First-principles data

Formula; Case; Functional; Remark; Maximum Ni–Cl bond distance in the adsorbate [Å]
Ni(tmeda)Cl2 adsorbed on Al-terminated NiAl(100); tmeda: tetramethylethylenediamine; rev-vdW-DF2; some starts fell apart, so it may be short-lived; 2.64